DFT results

* Ba6Pd2TlBr3 in C2/m: r2SCAN+rVV10 average QTAIM charge of Ba 1.24 e, average QTAIM charge of Pd -1.57 e, average QTAIM charge of Tl -1.66 e, average QTAIM charge of Br -0.89 e
* Y3Ni4In4 in Immm: r2SCAN average QTAIM charge of Y 1.62 e, average QTAIM charge of Ni -1.01 e, average QTAIM charge of In -0.20 e
* CsLuCuSe3 in P21/m: r2SCAN+rVV10 average QTAIM charge of Cs 0.80 e, average QTAIM charge of Lu 1.89 e, average QTAIM charge of Cu 0.45 e, average QTAIM charge of Se -1.05 e
* Li3Mn3RhS8 in R-3m: r2SCAN average QTAIM charge of Li 0.90 e, average QTAIM charge of Mn 1.36 e, average QTAIM charge of Rh 0.63 e, average QTAIM charge of S -0.93 e
* CsBa2Cr2F11 in I4/mmm: r2SCAN+U average QTAIM charge of Cs 0.95 e, average QTAIM charge of Ba 1.75 e, average QTAIM charge of Cr 2.04 e, average QTAIM charge of F -0.77 e
* ScCrAl5 in P4/mmm: r2SCAN average QTAIM charge of Sc 1.35 e, average QTAIM charge of Cr -1.13 e, average QTAIM charge of Al -0.04 e
* Cs2TlP in Imm2: r2SCAN+rVV10 average QTAIM charge of Cs 0.69 e, average QTAIM charge of Tl -0.12 e, average QTAIM charge of P -1.26 e
* Mn2Co4GaGe in R-3m: r2SCAN average QTAIM charge of Mn 0.56 e, average QTAIM charge of Co -0.32 e, average QTAIM charge of Ga 0.22 e, average QTAIM charge of Ge -0.07 e
* Cs2PbCu2Cl6 in C2/m: r2SCAN+rVV10 average QTAIM charge of Cs 0.88 e, average QTAIM charge of Pb 1.30 e, average QTAIM charge of Cu 0.60 e, average QTAIM charge of Cl -0.71 e
* Y6AuZn2 in Immm: r2SCAN average QTAIM charge of Y 1.10 e, average QTAIM charge of Au -2.89 e, average QTAIM charge of Zn -1.85 e
* Y2MgZn3 in P-3m1: r2SCAN average QTAIM charge of Y 1.47 e, average QTAIM charge of Mg 1.48 e, average QTAIM charge of Zn -1.47 e
* AgInTe2 (silver indium ditelluride) in I-42d: r2SCAN+rVV10 average QTAIM charge of Ag 0.14 e, average QTAIM charge of In 0.83 e, average QTAIM charge of Te -0.49 e
* Rb3PrEr2S6 in C2/m: r2SCAN+rVV10 average QTAIM charge of Rb 0.80 e, average QTAIM charge of Pr 1.97 e, average QTAIM charge of Er 1.98 e, average QTAIM charge of S -1.39 e
* La2PdGe in Amm2: r2SCAN average QTAIM charge of La 1.41 e, average QTAIM charge of Pd -1.36 e, average QTAIM charge of Ge -1.45 e
* TlScSn2Cl8 in P-1: r2SCAN+rVV10 average QTAIM charge of Tl 0.78 e, average QTAIM charge of Sc 2.01 e, average QTAIM charge of Sn 1.35 e, average QTAIM charge of Cl -0.69 e
* Zr8Cu3Zn in P4/mmm: r2SCAN average QTAIM charge of Cu -1.27 e, average QTAIM charge of Zn -1.19 e
* Sn2AsSe4 in Cc: r2SCAN+rVV10 average QTAIM charge of Sn 1.05 e, average QTAIM charge of As 0.57 e, average QTAIM charge of Se -0.67 e
* C12H14AgF6N6P in C2/c: r2SCAN+rVV10 average QTAIM charge of Ag 0.62 e, average QTAIM charge of C 0.57 e, average QTAIM charge of P 3.99 e, average QTAIM charge of N -1.27 e, average QTAIM charge of H 0.08 e, average QTAIM charge of F -0.83 e
* SrCa2Zn2 in Cmmm: r2SCAN average QTAIM charge of Ca 1.07 e, average QTAIM charge of Zn -1.38 e
* C8H12N2O2 in P21/c: r2SCAN+rVV10 average QTAIM charge of C 0.22 e, average QTAIM charge of H 0.06 e, average QTAIM charge of O -0.60 e, average QTAIM charge of N -0.67 e
* Sr8Pd5Au in I-4: r2SCAN average QTAIM charge of Sr 1.27 e, average QTAIM charge of Pd -1.73 e, average QTAIM charge of Au -1.55 e
* MgNb2Ru5B2 in P4/mbm: r2SCAN average QTAIM charge of Mg 1.57 e, average QTAIM charge of Nb 1.37 e, average QTAIM charge of Ru -0.77 e, average QTAIM charge of B -0.24 e
* PdSnAs in P21/c: r2SCAN average QTAIM charge of Pd -0.44 e, average QTAIM charge of Sn 0.68 e, average QTAIM charge of As -0.24 e
* C3H5N2O4PZn in P21/c: r2SCAN+rVV10 average QTAIM charge of Zn 1.37 e, average QTAIM charge of C 0.62 e, average QTAIM charge of P 3.88 e, average QTAIM charge of O -1.51 e, average QTAIM charge of N -1.35 e, average QTAIM charge of H 0.33 e
* CoNi2Zn8 in Immm: r2SCAN average QTAIM charge of Co -0.18 e, average QTAIM charge of Ni -0.42 e, average QTAIM charge of Zn 0.13 e
* V2RuN in R3m: r2SCAN average QTAIM charge of V 1.26 e, average QTAIM charge of Ru -0.82 e, average QTAIM charge of N -1.71 e
* Sc2PdAg in P4/mmm: r2SCAN average QTAIM charge of Sc 1.57 e, average QTAIM charge of Pd -1.74 e, average QTAIM charge of Ag -1.41 e
* Sr2Pd3Ga4Sn in P-4m2: r2SCAN average QTAIM charge of Sr 1.40 e, average QTAIM charge of Pd -0.95 e, average QTAIM charge of Ga 0.06 e, average QTAIM charge of Sn -0.16 e
* Tm5Bi3 in Pnma: r2SCAN+rVV10 average QTAIM charge of Tm 1.15 e, average QTAIM charge of Bi -1.88 e
* NdOs2B2 in Fddd: r2SCAN average QTAIM charge of Nd 1.66 e, average QTAIM charge of Os -0.58 e, average QTAIM charge of B -0.25 e
* CuFeO(PO4) in Pnma: r2SCAN+U average QTAIM charge of Cu 1.25 e, average QTAIM charge of Fe 1.99 e, average QTAIM charge of P 3.90 e, average QTAIM charge of O -1.43 e
* MgFe3Rh4 in R-3m: r2SCAN average QTAIM charge of Mg 1.60 e, average QTAIM charge of Fe 0.66 e, average QTAIM charge of Rh -0.89 e